Calculated properties

When HF* → F* + H* on F-precovered Mo(110) (7.1 F atoms/nm²) (simulation cell of 1.12 nm² in the surface plane) is calculated with rev-vdW-DF2 (remark: this method missed its lab check on clean surfaces' barriers; the layer rearranges into a higher form than its reference, and a lower one may exist; an adsorbed state may be short-lived), the E_TS − E_IS, with the adsorbed reactant as initial state is 0.51 eV. We ran rev-vdW-DF2 on Cl atom transfer from adsorbed SiCl2CH3 to the Si-terminated TaSi2(10-12) surface, leaving SiClCH3* (remark: this method missed its lab check) and found that its E_TS − E_IS, with the adsorbed reactant as initial state is 0.16 eV. We ran RPBE//rev-vdW-DF2 on H atom transfer from adsorbed CH3OH to the Si-terminated Mo3Si(110) surface, leaving CH3O* and found that its E_TS − E_IS, with the adsorbed reactant as initial state is 0.83 eV and its energy of the activated complex relative to the reactant in the gas phase is 0.68 eV. We ran optB88-vdW//rev-vdW-DF2 on H atom transfer from adsorbed COH to the Si-terminated NbSi2(10-12) surface, leaving CO* (remark: the same calculation in rev-vdW-DF2 missed its lab check) and found that its E_TS − E_IS, with the adsorbed reactant as initial state is 0.46 eV. When CH3CH(CH3)N* → CH3C(CH3)N* + H* on the Al-terminated θ-CuAl2(001) surface is calculated with r2SCAN+rVV10//rev-vdW-DF2 (remark: the same calculation in rev-vdW-DF2 missed its lab check), the E_TS − E_IS, with the adsorbed reactant as initial state is 1.01 eV. We ran rev-vdW-DF2 on cyclo[C(CH2CH3)CH2CH2CH2CH2](ads) → cyclo[C(CH2CH3)CH2CH2CH2CH](ads) + H(ads) over Al-terminated RuAl (100) (remark: this method missed its lab check) and found that its E_TS − E_IS, with the adsorbed reactant as initial state is 1.09 eV. We ran RPBE//rev-vdW-DF2 on dissociation of adsorbed SiBrCl3 into SiCl3* and Br* on Si-terminated C54 TiSi2(111) (remark: the reactant is unbound in this method, so this means little) and found that its E_TS − E_IS, with the adsorbed reactant as initial state is 0.71 eV. When the reaction Al(C2H5)Cl* → Al(C2H5)* + Cl* on Al/Rh-terminated RhAl(110) is calculated with optB88-vdW//rev-vdW-DF2 (remark: the same calculation in rev-vdW-DF2 missed its lab check), the E_TS − E_IS, with the adsorbed reactant as initial state is 0.12 eV. We ran r2SCAN+rVV10//rev-vdW-DF2 on the reaction Si3H8* → SiH3SiH2SiH2* + H* on Si-terminated PtSi(011) (axes b < a < c) (remark: the same calculation in rev-vdW-DF2 missed its lab check) and found that its E_TS − E_IS, with the adsorbed reactant as initial state is 0.18 eV and its energy of the activated complex relative to the reactant in the gas phase is -0.33 eV. When the reaction cyclo[C(CHCH3)CCHCHCH]* → cyclo[C(CHCH2)CCHCHCH]* + H* on Ru(10-15) is calculated with r2SCAN+rVV10//rev-vdW-DF2 (remark: the same calculation in rev-vdW-DF2 missed its lab check), the E_TS − E_IS, with the adsorbed reactant as initial state is 0.33 eV. When SiH4* → SiH3* + H* on acac-precovered Rh(111) (1.3 acac/nm²) (1.57 nm² cell, acac: acetylacetonate) is calculated with RPBE//rev-vdW-DF2 (remark: it may split as it lands; the path may rise further; only an estimate, as no saddle converged; further bonds break past the saddle; the reactant is unbound in this method, so this means little), the E_TS − E_IS, with the adsorbed reactant as initial state is 0.01 eV. When *Mo(PF3)5 → *Mo(PF3)4 + *PF3 on the Si-terminated (112) facet of tetragonal-phase MoSi2 is calculated with rev-vdW-DF2 (remark: this method missed its lab check), the E_TS − E_IS, with the adsorbed reactant as initial state is 1.31 eV. When the reaction SiCl3N(C(CH3)(NCH3))(CH3)* → SiCl2N(C(CH3)(NCH3))(CH3)* + Cl* on Si-terminated IrSi(011) (axes b < a < c) is calculated with r2SCAN+rVV10//rev-vdW-DF2 (remark: the same calculation in rev-vdW-DF2 missed its lab check; a lower, chelated state may have been missed; DFT didn't follow the whole path), the E_TS − E_IS, with the adsorbed reactant as initial state is 0.54 eV. We ran RPBE//rev-vdW-DF2 on CH2CO(a) → CH2C(a) + O(a) on the Cu(111) facet (remark: the reactant is unbound in this method, so this means little) and found that its E_TS − E_IS, with the adsorbed reactant as initial state is 1.70 eV. We ran rev-vdW-DF2 on the reaction Ir(MeCp)(chd)* → Ir(cyclo[C(CH2)CHCHCHCH])(chd)* + H* on Ir(111) precovered with 5.0 O per nm² (1.61 nm² cell, chd: 1,3-cyclohexadiene) (remark: this method missed its lab check on clean surfaces' barriers) and found that its E_TS − E_IS, with the adsorbed reactant as initial state is 0.79 eV and its change in transition-state energy from the clean surface, with both energies relative to the gas is -0.01 eV. We ran RPBE//rev-vdW-DF2 on Br atom transfer from adsorbed Al(C2H5)2Br to the Al-terminated Al3Ta(110) surface, leaving Al(C2H5)2* and found that its E_TS − E_IS, with the adsorbed reactant as initial state is 0.34 eV and its energy of the activated complex relative to the reactant in the gas phase is -0.21 eV.